Relaxed structures from a DFT study of interstitial Si in WSi2 (I4/mmm)

They can include metastable forms and reference structures, such as a clean host or a free molecule. Learned potentials proposed many of the starting structures, and made any amorphous part.

A periodic cell (200 Si and 100 W atoms), relaxed in r2SCAN:
300
Lattice="0 0 15.6073 0 -16.057 0 16.057 0 0" pbc="T T T"
W 0 -12.846 0
W 3.211 -12.846 0
W 6.423 -12.846 0
W 9.634 -12.846 0
W 12.846 -12.846 0
W 0 -9.634 0
W 3.211 -9.634 0
W 6.423 -9.634 0
W 9.634 -9.634 0
W 12.846 -9.634 0
W 0 -6.423 0
W 3.211 -6.423 0
W 6.423 -6.423 0
W 9.634 -6.423 0
W 12.846 -6.423 0
W 0 -3.211 0
W 3.211 -3.211 0
W 6.423 -3.211 0
W 9.634 -3.211 0
W 12.846 -3.211 0
W 0 0 0
W 3.211 0 0
W 6.423 0 0
W 9.634 0 0
W 12.846 0 0
Si 1.606 -14.451 1.289
Si 4.817 -14.451 1.289
Si 8.028 -14.451 1.289
Si 11.24 -14.451 1.289
Si 14.451 -14.451 1.289
Si 1.606 -11.24 1.289
Si 4.817 -11.24 1.289
Si 8.028 -11.24 1.289
Si 11.24 -11.24 1.289
Si 14.451 -11.24 1.289
Si 1.606 -8.028 1.289
Si 4.817 -8.028 1.289
Si 8.028 -8.028 1.289
Si 11.24 -8.028 1.289
Si 14.451 -8.028 1.289
Si 1.606 -4.817 1.289
Si 4.817 -4.817 1.289
Si 8.028 -4.817 1.289
Si 11.24 -4.817 1.289
Si 14.451 -4.817 1.289
Si 1.606 -1.606 1.289
Si 4.817 -1.606 1.289
Si 8.028 -1.606 1.289
Si 11.24 -1.606 1.289
Si 14.451 -1.606 1.289
Si 0 -12.846 2.612
Si 3.211 -12.846 2.612
Si 6.423 -12.846 2.612
Si 9.634 -12.846 2.612
Si 12.846 -12.846 2.612
Si 0 -9.634 2.612
Si 3.211 -9.634 2.612
Si 6.423 -9.634 2.612
Si 9.634 -9.634 2.612
Si 12.846 -9.634 2.612
Si 0 -6.423 2.612
Si 3.211 -6.423 2.612
Si 6.423 -6.423 2.612
Si 9.634 -6.423 2.612
Si 12.846 -6.423 2.612
Si 0 -3.211 2.612
Si 3.211 -3.211 2.612
Si 6.423 -3.211 2.612
Si 9.634 -3.211 2.612
Si 12.846 -3.211 2.612
Si 0 0 2.612
Si 3.211 0 2.612
Si 6.423 0 2.612
Si 9.634 0 2.612
Si 12.846 0 2.612
W 1.606 -14.451 3.902
W 4.817 -14.451 3.902
W 8.028 -14.451 3.902
W 11.24 -14.451 3.902
W 14.451 -14.451 3.902
W 1.606 -11.24 3.902
W 4.817 -11.24 3.902
W 8.028 -11.24 3.902
W 11.24 -11.24 3.902
W 14.451 -11.24 3.902
W 1.606 -8.028 3.902
W 4.817 -8.028 3.902
W 8.028 -8.028 3.902
W 11.24 -8.028 3.902
W 14.451 -8.028 3.902
W 1.606 -4.817 3.902
W 4.817 -4.817 3.902
W 8.028 -4.817 3.902
W 11.24 -4.817 3.902
W 14.451 -4.817 3.902
W 1.606 -1.606 3.902
W 4.817 -1.606 3.902
W 8.028 -1.606 3.902
W 11.24 -1.606 3.902
W 14.451 -1.606 3.902
Si 0 -12.846 5.191
Si 3.211 -12.846 5.191
Si 6.423 -12.846 5.191
Si 9.634 -12.846 5.191
Si 12.846 -12.846 5.191
Si 0 -9.634 5.191
Si 3.211 -9.634 5.191
Si 6.423 -9.634 5.191
Si 9.634 -9.634 5.191
Si 12.846 -9.634 5.191
Si 0 -6.423 5.191
Si 3.211 -6.423 5.191
Si 6.423 -6.423 5.191
Si 9.634 -6.423 5.191
Si 12.846 -6.423 5.191
Si 0 -3.211 5.191
Si 3.211 -3.211 5.191
Si 6.423 -3.211 5.191
Si 9.634 -3.211 5.191
Si 12.846 -3.211 5.191
Si 0 0 5.191
Si 3.211 0 5.191
Si 6.423 0 5.191
Si 9.634 0 5.191
Si 12.846 0 5.191
Si 1.606 -14.451 6.514
Si 4.817 -14.451 6.514
Si 8.028 -14.451 6.514
Si 11.24 -14.451 6.514
Si 14.451 -14.451 6.514
Si 1.606 -11.24 6.514
Si 4.817 -11.24 6.514
Si 8.028 -11.24 6.514
Si 11.24 -11.24 6.514
Si 14.451 -11.24 6.514
Si 1.606 -8.028 6.514
Si 4.817 -8.028 6.514
Si 8.028 -8.028 6.514
Si 11.24 -8.028 6.514
Si 14.451 -8.028 6.514
Si 1.606 -4.817 6.514
Si 4.817 -4.817 6.514
Si 8.028 -4.817 6.514
Si 11.24 -4.817 6.514
Si 14.451 -4.817 6.514
Si 1.606 -1.606 6.514
Si 4.817 -1.606 6.514
Si 8.028 -1.606 6.514
Si 11.24 -1.606 6.514
Si 14.451 -1.606 6.514
W 0 -12.846 7.804
W 3.211 -12.846 7.804
W 6.423 -12.846 7.804
W 9.634 -12.846 7.804
W 12.846 -12.846 7.804
W 0 -9.634 7.804
W 3.211 -9.634 7.804
W 6.423 -9.634 7.804
W 9.634 -9.634 7.804
W 12.846 -9.634 7.804
W 0 -6.423 7.804
W 3.211 -6.423 7.804
W 6.423 -6.423 7.804
W 9.634 -6.423 7.804
W 12.846 -6.423 7.804
W 0 -3.211 7.804
W 3.211 -3.211 7.804
W 6.423 -3.211 7.804
W 9.634 -3.211 7.804
W 12.846 -3.211 7.804
W 0 0 7.804
W 3.211 0 7.804
W 6.423 0 7.804
W 9.634 0 7.804
W 12.846 0 7.804
Si 1.606 -14.451 9.093
Si 4.817 -14.451 9.093
Si 8.028 -14.451 9.093
Si 11.24 -14.451 9.093
Si 14.451 -14.451 9.093
Si 1.606 -11.24 9.093
Si 4.817 -11.24 9.093
Si 8.028 -11.24 9.093
Si 11.24 -11.24 9.093
Si 14.451 -11.24 9.093
Si 1.606 -8.028 9.093
Si 4.817 -8.028 9.093
Si 8.028 -8.028 9.093
Si 11.24 -8.028 9.093
Si 14.451 -8.028 9.093
Si 1.606 -4.817 9.093
Si 4.817 -4.817 9.093
Si 8.028 -4.817 9.093
Si 11.24 -4.817 9.093
Si 14.451 -4.817 9.093
Si 1.606 -1.606 9.093
Si 4.817 -1.606 9.093
Si 8.028 -1.606 9.093
Si 11.24 -1.606 9.093
Si 14.451 -1.606 9.093
Si 0 -12.846 10.416
Si 3.211 -12.846 10.416
Si 6.423 -12.846 10.416
Si 9.634 -12.846 10.416
Si 12.846 -12.846 10.416
Si 0 -9.634 10.416
Si 3.211 -9.634 10.416
Si 6.423 -9.634 10.416
Si 9.634 -9.634 10.416
Si 12.846 -9.634 10.416
Si 0 -6.423 10.416
Si 3.211 -6.423 10.416
Si 6.423 -6.423 10.416
Si 9.634 -6.423 10.416
Si 12.846 -6.423 10.416
Si 0 -3.211 10.416
Si 3.211 -3.211 10.416
Si 6.423 -3.211 10.416
Si 9.634 -3.211 10.416
Si 12.846 -3.211 10.416
Si 0 0 10.416
Si 3.211 0 10.416
Si 6.423 0 10.416
Si 9.634 0 10.416
Si 12.846 0 10.416
W 1.606 -14.451 11.705
W 4.817 -14.451 11.705
W 8.028 -14.451 11.705
W 11.24 -14.451 11.705
W 14.451 -14.451 11.705
W 1.606 -11.24 11.705
W 4.817 -11.24 11.705
W 8.028 -11.24 11.705
W 11.24 -11.24 11.705
W 14.451 -11.24 11.705
W 1.606 -8.028 11.705
W 4.817 -8.028 11.705
W 8.028 -8.028 11.705
W 11.24 -8.028 11.705
W 14.451 -8.028 11.705
W 1.606 -4.817 11.705
W 4.817 -4.817 11.705
W 8.028 -4.817 11.705
W 11.24 -4.817 11.705
W 14.451 -4.817 11.705
W 1.606 -1.606 11.705
W 4.817 -1.606 11.705
W 8.028 -1.606 11.705
W 11.24 -1.606 11.705
W 14.451 -1.606 11.705
Si 0 -12.846 12.995
Si 3.211 -12.846 12.995
Si 6.423 -12.846 12.995
Si 9.634 -12.846 12.995
Si 12.846 -12.846 12.995
Si 0 -9.634 12.995
Si 3.211 -9.634 12.995
Si 6.423 -9.634 12.995
Si 9.634 -9.634 12.995
Si 12.846 -9.634 12.995
Si 0 -6.423 12.995
Si 3.211 -6.423 12.995
Si 6.423 -6.423 12.995
Si 9.634 -6.423 12.995
Si 12.846 -6.423 12.995
Si 0 -3.211 12.995
Si 3.211 -3.211 12.995
Si 6.423 -3.211 12.995
Si 9.634 -3.211 12.995
Si 12.846 -3.211 12.995
Si 0 0 12.995
Si 3.211 0 12.995
Si 6.423 0 12.995
Si 9.634 0 12.995
Si 12.846 0 12.995
Si 1.606 -14.451 14.318
Si 4.817 -14.451 14.318
Si 8.028 -14.451 14.318
Si 11.24 -14.451 14.318
Si 14.451 -14.451 14.318
Si 1.606 -11.24 14.318
Si 4.817 -11.24 14.318
Si 8.028 -11.24 14.318
Si 11.24 -11.24 14.318
Si 14.451 -11.24 14.318
Si 1.606 -8.028 14.318
Si 4.817 -8.028 14.318
Si 8.028 -8.028 14.318
Si 11.24 -8.028 14.318
Si 14.451 -8.028 14.318
Si 1.606 -4.817 14.318
Si 4.817 -4.817 14.318
Si 8.028 -4.817 14.318
Si 11.24 -4.817 14.318
Si 14.451 -4.817 14.318
Si 1.606 -1.606 14.318
Si 4.817 -1.606 14.318
Si 8.028 -1.606 14.318
Si 11.24 -1.606 14.318
Si 14.451 -1.606 14.318

A periodic cell (201 Si and 100 W atoms), relaxed in r2SCAN:
301
Lattice="0 0 15.6073 0 -16.057 0 16.057 0 0" pbc="T T T"
W 0.018 -12.845 0.029
W 3.215 -12.845 0.002
W 6.423 -12.845 0.001
W 9.631 -12.845 0.002
W 12.827 -12.845 0.029
W 6.423 -9.629 -0.001
W 6.423 -0.004 -0.001
Si 14.451 -14.909 1.244
Si 14.451 -10.781 1.244
Si 1.66 -14.514 1.261
Si 4.83 -14.46 1.284
Si 8.016 -14.46 1.284
Si 11.186 -14.513 1.261
Si 1.66 -11.176 1.261
Si 4.83 -11.229 1.284
Si 8.016 -11.229 1.284
Si 11.186 -11.176 1.261
Si 1.628 -7.999 1.286
Si 4.826 -8.017 1.286
Si 8.02 -8.017 1.286
Si 11.217 -7.999 1.286
Si 14.451 -7.965 1.286
Si 1.615 -4.816 1.287
Si 4.824 -4.816 1.288
Si 8.022 -4.816 1.288
Si 11.231 -4.816 1.287
Si 14.451 -4.816 1.286
Si 14.451 -1.667 1.286
Si 1.628 -1.634 1.286
Si 4.826 -1.616 1.286
Si 8.02 -1.616 1.286
Si 11.217 -1.634 1.286
Si 14.452 -12.845 1.952
Si 3.274 -12.845 2.616
Si 6.423 -12.845 2.615
Si 9.572 -12.845 2.616
Si 0.063 -9.579 2.641
Si 3.241 -9.611 2.616
Si 6.423 -9.624 2.615
Si 9.605 -9.611 2.616
Si 12.783 -9.579 2.641
Si 0.01 -6.41 2.618
Si 3.223 -6.413 2.616
Si 6.423 -6.415 2.614
Si 9.623 -6.413 2.616
Si 12.836 -6.41 2.618
Si 0.01 -3.223 2.618
Si 3.223 -3.219 2.616
Si 6.423 -3.217 2.614
Si 9.623 -3.219 2.616
Si 12.836 -3.223 2.618
Si 0.063 -0.053 2.641
Si 12.783 -0.053 2.641
Si 3.241 -0.022 2.616
Si 6.423 -0.008 2.615
Si 9.605 -0.022 2.616
Si 0.46 -12.845 2.657
Si 12.387 -12.845 2.657
W 1.647 -14.49 3.925
W 4.822 -14.456 3.905
W 8.024 -14.456 3.905
W 11.199 -14.49 3.925
W 14.451 -14.469 3.873
W 1.647 -11.2 3.925
W 4.822 -11.234 3.905
W 8.024 -11.234 3.905
W 11.199 -11.2 3.925
W 14.451 -11.22 3.873
W 1.619 -8.017 3.908
W 4.824 -8.02 3.905
W 8.022 -8.02 3.905
W 11.226 -8.017 3.908
W 14.451 -8.025 3.9
W 1.611 -4.816 3.903
W 4.821 -4.816 3.904
W 8.025 -4.816 3.904
W 11.235 -4.816 3.903
W 14.451 -4.816 3.901
W 1.619 -1.616 3.908
W 4.824 -1.613 3.905
W 8.022 -1.613 3.905
W 11.226 -1.616 3.908
W 14.451 -1.608 3.9
Si 0.01 -12.845 5.195
Si 3.24 -12.845 5.209
Si 6.423 -12.845 5.195
Si 9.605 -12.845 5.209
Si 12.835 -12.845 5.195
Si 0.005 -9.623 5.2
Si 3.243 -9.605 5.209
Si 6.423 -9.624 5.197
Si 9.603 -9.605 5.209
Si 12.84 -9.623 5.2
Si 0.004 -6.417 5.194
Si 3.22 -6.414 5.198
Si 6.423 -6.416 5.196
Si 9.626 -6.414 5.198
Si 12.842 -6.417 5.194
Si 0.004 -3.216 5.194
Si 3.22 -3.219 5.198
Si 6.423 -3.216 5.196
Si 9.625 -3.219 5.198
Si 12.842 -3.216 5.194
Si 0.005 -0.01 5.2
Si 3.243 -0.028 5.209
Si 6.423 -0.009 5.197
Si 9.603 -0.028 5.209
Si 12.84 -0.01 5.2
Si 1.618 -14.457 6.527
Si 4.824 -14.454 6.524
Si 8.022 -14.454 6.524
Si 11.228 -14.458 6.527
Si 14.451 -14.457 6.517
Si 1.618 -11.232 6.527
Si 4.824 -11.235 6.524
Si 8.022 -11.235 6.524
Si 11.228 -11.232 6.527
Si 14.451 -11.233 6.517
Si 1.61 -8.022 6.521
Si 4.824 -8.019 6.524
Si 8.022 -8.019 6.524
Si 11.236 -8.022 6.521
Si 14.451 -8.021 6.518
Si 1.608 -4.816 6.518
Si 4.82 -4.816 6.521
Si 8.026 -4.816 6.521
Si 11.238 -4.816 6.518
Si 14.451 -4.816 6.516
Si 1.61 -1.61 6.521
Si 4.824 -1.614 6.524
Si 8.022 -1.614 6.524
Si 11.236 -1.61 6.521
Si 14.451 -1.612 6.518
W 0 -12.845 7.793
W 3.214 -12.845 7.807
W 6.423 -12.845 7.806
W 9.632 -12.845 7.807
W 12.845 -12.845 7.794
W 0 -9.634 7.802
W 3.215 -9.63 7.808
W 6.423 -9.631 7.807
W 9.63 -9.63 7.808
W 12.846 -9.634 7.802
W 0 -6.422 7.803
W 3.213 -6.42 7.806
W 6.423 -6.42 7.807
W 9.632 -6.42 7.806
W 12.845 -6.422 7.803
W 0 -3.211 7.803
W 3.213 -3.212 7.806
W 6.423 -3.213 7.807
W 9.632 -3.212 7.806
W 12.845 -3.211 7.803
W 0 0.001 7.802
W 3.215 -0.002 7.808
W 6.423 -0.001 7.807
W 9.63 -0.002 7.808
W 12.846 0.001 7.802
Si 1.608 -14.452 9.095
Si 4.819 -14.452 9.096
Si 8.026 -14.452 9.096
Si 11.237 -14.452 9.095
Si 14.451 -14.451 9.094
Si 1.608 -11.238 9.095
Si 4.819 -11.237 9.096
Si 8.026 -11.238 9.096
Si 11.237 -11.238 9.095
Si 14.451 -11.238 9.094
Si 1.608 -8.025 9.092
Si 4.819 -8.025 9.096
Si 8.027 -8.025 9.096
Si 11.238 -8.025 9.092
Si 14.451 -8.026 9.091
Si 1.607 -4.816 9.092
Si 4.818 -4.816 9.094
Si 8.028 -4.816 9.094
Si 11.239 -4.816 9.092
Si 14.451 -4.816 9.091
Si 1.608 -1.607 9.092
Si 4.819 -1.608 9.096
Si 8.027 -1.608 9.096
Si 11.238 -1.607 9.092
Si 14.451 -1.607 9.091
Si 0.001 -12.845 10.415
Si 3.214 -12.845 10.418
Si 6.423 -12.845 10.418
Si 9.632 -12.845 10.418
Si 12.845 -12.845 10.415
Si 0.001 -9.631 10.414
Si 3.214 -9.631 10.417
Si 6.423 -9.632 10.417
Si 9.632 -9.631 10.417
Si 12.845 -9.631 10.414
Si 0.002 -6.42 10.413
Si 3.214 -6.42 10.414
Si 6.423 -6.421 10.415
Si 9.632 -6.42 10.414
Si 12.844 -6.42 10.413
Si 0.002 -3.213 10.413
Si 3.214 -3.212 10.414
Si 6.423 -3.211 10.415
Si 9.632 -3.212 10.414
Si 12.844 -3.213 10.413
Si 0.001 -0.002 10.414
Si 3.214 -0.001 10.417
Si 6.423 -0.001 10.417
Si 9.632 -0.001 10.417
Si 12.845 -0.002 10.414
W 1.606 -14.45 11.708
W 4.817 -14.451 11.706
W 8.028 -14.451 11.706
W 11.24 -14.45 11.708
W 14.451 -14.451 11.716
W 1.606 -11.239 11.708
W 4.817 -11.239 11.706
W 8.028 -11.239 11.706
W 11.24 -11.239 11.708
W 14.451 -11.239 11.716
W 1.609 -8.024 11.701
W 4.819 -8.026 11.704
W 8.027 -8.026 11.704
W 11.237 -8.024 11.701
W 14.451 -8.025 11.702
W 1.608 -4.816 11.702
W 4.819 -4.816 11.702
W 8.026 -4.816 11.702
W 11.238 -4.816 11.702
W 14.451 -4.816 11.703
W 1.609 -1.609 11.701
W 4.819 -1.607 11.704
W 8.027 -1.607 11.704
W 11.237 -1.609 11.701
W 14.451 -1.607 11.702
Si 0.007 -12.845 12.992
Si 3.219 -12.845 12.991
Si 6.423 -12.845 12.993
Si 9.627 -12.845 12.991
Si 12.839 -12.845 12.993
Si 0.007 -9.621 12.982
Si 3.217 -9.629 12.988
Si 6.423 -9.631 12.991
Si 9.629 -9.63 12.988
Si 12.839 -9.621 12.982
Si 0.004 -6.415 12.986
Si 3.22 -6.415 12.986
Si 6.423 -6.419 12.989
Si 9.626 -6.415 12.986
Si 12.842 -6.415 12.986
Si 0.004 -3.217 12.986
Si 3.22 -3.217 12.986
Si 6.423 -3.213 12.989
Si 9.626 -3.217 12.986
Si 12.842 -3.217 12.986
Si 0.007 -0.011 12.982
Si 3.217 -0.003 12.988
Si 6.423 -0.002 12.991
Si 9.629 -0.003 12.988
Si 12.838 -0.011 12.982
Si 1.617 -14.456 14.309
Si 4.822 -14.454 14.316
Si 8.024 -14.454 14.316
Si 11.229 -14.456 14.309
Si 14.451 -14.461 14.314
Si 1.617 -11.234 14.309
Si 4.822 -11.236 14.316
Si 8.024 -11.236 14.316
Si 11.229 -11.234 14.309
Si 14.451 -11.229 14.314
Si 1.634 -7.996 14.3
Si 4.825 -8.019 14.311
Si 8.02 -8.019 14.311
Si 11.212 -7.996 14.3
Si 14.451 -7.999 14.3
Si 1.615 -4.816 14.312
Si 4.823 -4.816 14.313
Si 8.023 -4.816 14.313
Si 11.23 -4.816 14.312
Si 14.451 -4.816 14.314
Si 1.634 -1.636 14.3
Si 4.825 -1.614 14.311
Si 8.02 -1.614 14.311
Si 11.212 -1.636 14.3
Si 14.451 -1.634 14.3
W 0.039 -9.592 15.584
W 3.223 -9.62 15.601
W 9.623 -9.62 15.601
W 12.806 -9.592 15.584
W 0.006 -6.417 15.605
W 3.219 -6.415 15.604
W 6.423 -6.419 15.605
W 9.626 -6.415 15.604
W 12.84 -6.417 15.605
W 0.006 -3.215 15.605
W 3.219 -3.217 15.604
W 6.423 -3.214 15.605
W 9.626 -3.217 15.604
W 12.84 -3.215 15.605
W 0.039 -0.04 15.584
W 3.223 -0.013 15.601
W 9.623 -0.013 15.601
W 12.806 -0.04 15.584

A periodic cell (201 Si and 100 W atoms), relaxed in r2SCAN:
301
Lattice="0 0 15.6073 0 -16.057 0 16.057 0 0" pbc="T T T"
W 3.214 -12.852 0.002
W 6.422 -12.852 0.004
W 9.631 -12.852 0.002
W 0.039 -9.599 0.027
W 3.222 -9.627 0.01
W 6.422 -9.635 0.006
W 9.623 -9.627 0.01
W 12.806 -9.599 0.028
W 0.005 -6.424 0.007
W 3.219 -6.422 0.007
W 6.422 -6.426 0.007
W 9.626 -6.422 0.007
W 12.84 -6.424 0.007
W 0.005 -3.222 0.007
W 3.219 -3.224 0.007
W 6.422 -3.221 0.007
W 9.626 -3.224 0.007
W 12.84 -3.222 0.007
W 0.039 -0.047 0.027
W 3.222 -0.02 0.01
W 6.422 -0.011 0.006
W 9.623 -0.019 0.01
W 12.806 -0.047 0.028
Si 1.616 -14.463 1.303
Si 4.822 -14.461 1.296
Si 8.023 -14.461 1.296
Si 11.229 -14.463 1.303
Si 14.451 -14.468 1.297
Si 1.616 -11.241 1.303
Si 4.822 -11.242 1.296
Si 8.023 -11.242 1.296
Si 11.229 -11.241 1.303
Si 14.451 -11.236 1.297
Si 1.633 -8.003 1.311
Si 4.825 -8.026 1.3
Si 8.02 -8.026 1.3
Si 11.211 -8.003 1.311
Si 14.451 -8.006 1.312
Si 1.615 -4.823 1.3
Si 4.822 -4.823 1.299
Si 8.023 -4.823 1.299
Si 11.23 -4.823 1.3
Si 14.451 -4.823 1.297
Si 1.634 -1.643 1.311
Si 4.825 -1.621 1.3
Si 8.02 -1.621 1.3
Si 11.211 -1.643 1.311
Si 14.451 -1.641 1.312
Si 0.006 -12.852 2.619
Si 3.218 -12.852 2.62
Si 6.422 -12.852 2.619
Si 9.627 -12.852 2.62
Si 12.839 -12.852 2.619
Si 0.007 -9.628 2.63
Si 3.216 -9.636 2.624
Si 6.422 -9.638 2.621
Si 9.628 -9.636 2.624
Si 12.838 -9.628 2.63
Si 0.003 -6.422 2.626
Si 3.22 -6.422 2.626
Si 6.422 -6.426 2.623
Si 9.625 -6.423 2.626
Si 12.842 -6.422 2.626
Si 0.003 -3.224 2.626
Si 3.22 -3.224 2.626
Si 6.422 -3.22 2.623
Si 9.625 -3.224 2.626
Si 12.841 -3.224 2.626
Si 0.007 -0.018 2.63
Si 3.216 -0.01 2.624
Si 6.422 -0.008 2.621
Si 9.628 -0.01 2.623
Si 12.838 -0.018 2.63
W 1.605 -14.457 3.904
W 4.817 -14.458 3.905
W 8.028 -14.458 3.905
W 11.24 -14.457 3.904
W 14.451 -14.458 3.896
W 1.605 -11.246 3.904
W 4.817 -11.246 3.905
W 8.028 -11.246 3.905
W 11.24 -11.246 3.904
W 14.451 -11.246 3.896
W 1.608 -8.031 3.911
W 4.818 -8.033 3.908
W 8.026 -8.033 3.908
W 11.236 -8.031 3.911
W 14.451 -8.032 3.909
W 1.607 -4.823 3.909
W 4.819 -4.823 3.91
W 8.026 -4.823 3.91
W 11.237 -4.823 3.91
W 14.451 -4.823 3.908
W 1.608 -1.616 3.911
W 4.818 -1.614 3.908
W 8.026 -1.614 3.908
W 11.236 -1.616 3.911
W 14.451 -1.614 3.909
Si 0.001 -12.852 5.197
Si 3.213 -12.852 5.193
Si 6.422 -12.852 5.193
Si 9.632 -12.852 5.193
Si 12.844 -12.852 5.197
Si 0.001 -9.638 5.198
Si 3.213 -9.638 5.195
Si 6.422 -9.639 5.194
Si 9.631 -9.638 5.195
Si 12.844 -9.638 5.198
Si 0.001 -6.426 5.199
Si 3.214 -6.427 5.198
Si 6.422 -6.428 5.197
Si 9.631 -6.427 5.198
Si 12.844 -6.427 5.199
Si 0.001 -3.22 5.199
Si 3.214 -3.219 5.198
Si 6.422 -3.218 5.197
Si 9.631 -3.219 5.198
Si 12.844 -3.22 5.199
Si 0.001 -0.009 5.198
Si 3.213 -0.008 5.195
Si 6.422 -0.008 5.194
Si 9.631 -0.008 5.195
Si 12.844 -0.009 5.198
Si 1.608 -14.459 6.517
Si 4.819 -14.459 6.515
Si 8.026 -14.459 6.515
Si 11.237 -14.459 6.517
Si 14.451 -14.459 6.518
Si 1.608 -11.245 6.517
Si 4.819 -11.244 6.515
Si 8.026 -11.244 6.515
Si 11.237 -11.245 6.517
Si 14.451 -11.245 6.517
Si 1.607 -8.032 6.519
Si 4.818 -8.032 6.516
Si 8.027 -8.032 6.516
Si 11.238 -8.032 6.519
Si 14.451 -8.032 6.521
Si 1.607 -4.823 6.52
Si 4.817 -4.823 6.517
Si 8.027 -4.823 6.517
Si 11.238 -4.823 6.52
Si 14.451 -4.823 6.521
Si 1.607 -1.614 6.519
Si 4.818 -1.615 6.516
Si 8.027 -1.615 6.516
Si 11.238 -1.614 6.519
Si 14.451 -1.614 6.521
W 0 -12.852 7.818
W 3.213 -12.852 7.805
W 6.422 -12.852 7.806
W 9.632 -12.852 7.805
W 12.845 -12.852 7.818
W -0.001 -9.64 7.81
W 3.215 -9.637 7.803
W 6.422 -9.638 7.805
W 9.63 -9.637 7.803
W 12.845 -9.64 7.81
W 0 -6.429 7.809
W 3.213 -6.427 7.806
W 6.422 -6.427 7.804
W 9.632 -6.427 7.806
W 12.845 -6.429 7.809
W 0 -3.218 7.809
W 3.213 -3.219 7.806
W 6.422 -3.22 7.804
W 9.632 -3.219 7.806
W 12.845 -3.218 7.809
W -0.001 -0.006 7.81
W 3.215 -0.009 7.803
W 6.422 -0.008 7.804
W 9.63 -0.009 7.803
W 12.845 -0.006 7.81
Si 1.617 -14.464 9.085
Si 4.823 -14.461 9.088
Si 8.021 -14.461 9.088
Si 11.227 -14.464 9.085
Si 14.451 -14.464 9.095
Si 1.617 -11.239 9.085
Si 4.823 -11.242 9.088
Si 8.021 -11.242 9.088
Si 11.227 -11.239 9.085
Si 14.451 -11.239 9.095
Si 1.609 -8.029 9.091
Si 4.823 -8.026 9.088
Si 8.022 -8.026 9.088
Si 11.236 -8.029 9.091
Si 14.451 -8.027 9.094
Si 1.608 -4.823 9.093
Si 4.82 -4.823 9.091
Si 8.025 -4.823 9.091
Si 11.237 -4.823 9.093
Si 14.451 -4.823 9.095
Si 1.609 -1.617 9.091
Si 4.823 -1.621 9.088
Si 8.022 -1.621 9.088
Si 11.236 -1.617 9.091
Si 14.451 -1.619 9.094
Si 0.01 -12.852 10.417
Si 3.24 -12.852 10.402
Si 6.422 -12.852 10.417
Si 9.605 -12.852 10.402
Si 12.835 -12.852 10.417
Si 0.005 -9.63 10.412
Si 3.243 -9.612 10.403
Si 6.422 -9.631 10.415
Si 9.602 -9.612 10.403
Si 12.84 -9.63 10.412
Si 0.003 -6.424 10.418
Si 3.22 -6.421 10.414
Si 6.422 -6.423 10.415
Si 9.625 -6.421 10.414
Si 12.842 -6.424 10.418
Si 0.003 -3.223 10.418
Si 3.22 -3.226 10.414
Si 6.422 -3.223 10.415
Si 9.625 -3.226 10.414
Si 12.842 -3.223 10.418
Si 0.005 -0.017 10.412
Si 3.243 -0.034 10.403
Si 6.422 -0.015 10.415
Si 9.602 -0.034 10.403
Si 12.84 -0.017 10.412
W 1.647 -14.496 11.687
W 4.821 -14.463 11.707
W 8.024 -14.463 11.707
W 11.198 -14.496 11.687
W 14.451 -14.476 11.739
W 1.647 -11.207 11.687
W 4.821 -11.241 11.707
W 8.024 -11.241 11.707
W 11.198 -11.207 11.687
W 14.451 -11.228 11.739
W 1.619 -8.023 11.704
W 4.823 -8.027 11.707
W 8.022 -8.027 11.707
W 11.226 -8.024 11.704
W 14.451 -8.032 11.712
W 1.61 -4.823 11.708
W 4.82 -4.823 11.707
W 8.025 -4.823 11.707
W 11.235 -4.823 11.708
W 14.451 -4.823 11.71
W 1.619 -1.623 11.704
W 4.823 -1.62 11.707
W 8.022 -1.62 11.707
W 11.226 -1.623 11.704
W 14.451 -1.615 11.712
Si 0.458 -12.852 12.954
Si 3.273 -12.852 12.995
Si 6.422 -12.852 12.996
Si 9.572 -12.852 12.995
Si 12.387 -12.852 12.954
Si 0.063 -9.586 12.97
Si 3.24 -9.618 12.996
Si 6.422 -9.631 12.997
Si 9.605 -9.618 12.996
Si 12.782 -9.586 12.97
Si 0.009 -6.416 12.993
Si 3.222 -6.42 12.995
Si 6.422 -6.422 12.997
Si 9.623 -6.42 12.995
Si 12.835 -6.416 12.993
Si 0.009 -3.23 12.993
Si 3.222 -3.226 12.995
Si 6.422 -3.224 12.997
Si 9.623 -3.226 12.995
Si 12.835 -3.23 12.993
Si 0.063 -0.06 12.97
Si 12.782 -0.06 12.97
Si 3.24 -0.029 12.996
Si 6.422 -0.015 12.997
Si 9.605 -0.029 12.996
Si 14.451 -12.852 13.662
Si 4.829 -14.467 14.328
Si 8.016 -14.467 14.328
Si 4.829 -11.236 14.328
Si 8.016 -11.236 14.328
Si 1.628 -8.005 14.325
Si 4.825 -8.023 14.326
Si 8.019 -8.023 14.326
Si 11.217 -8.005 14.325
Si 14.451 -7.972 14.326
Si 1.614 -4.823 14.325
Si 4.823 -4.823 14.324
Si 8.021 -4.823 14.324
Si 11.23 -4.823 14.325
Si 14.451 -4.823 14.325
Si 14.451 -1.674 14.326
Si 1.628 -1.641 14.325
Si 4.825 -1.623 14.326
Si 8.019 -1.623 14.326
Si 11.217 -1.641 14.325
Si 14.451 -14.917 14.367
Si 1.659 -14.52 14.351
Si 11.185 -14.52 14.351
Si 1.659 -11.183 14.351
Si 11.185 -11.183 14.351
Si 14.451 -10.786 14.366
W 0.019 -12.852 15.583
W 12.826 -12.852 15.583
